1. adsorbate-free Mo(110) against non-crystalline Si3N4 with 4.3 NH2 and 4.3 NH per square nanometre, initial uptake of MoCl5 after the inhibitor trimethylamine (100 Pa; a full layer wherever it stays), precursor pressure at the surface 10 Pa: transition-state theory on optB88-vdW//r2SCAN+rVV10 (no better than guessing on published processes) (remark: r2SCAN+rVV10 missed its lab check on sticking probabilities; first steps on ideal surfaces, not a film's selectivity; one patch of a glass that a learned potential made; the slab has a lower form; this approach missed its lab check on selectivity; uptake on Mo(110) may be too high; uptake on Si3N4 may be too high) log10 of the ratio of the uptake rate on Mo(110) to that on Si3N4 at 250 °C 0.0, log10 of the ratio of the uptake rate on Mo(110) to that on Si3N4 at 400 °C 0.0, log10 of the ratio of the uptake rate on Mo(110) to that on Si3N4 at 550 °C 0.4